First-principles data

At the AM05 level, tetragonal Nb4VMn5 (P4/mmm, #123) (remark: doubtful: it includes the strain energy of another functional's geometry) shows a formation energy from the elements of -0.15 eV atom⁻¹.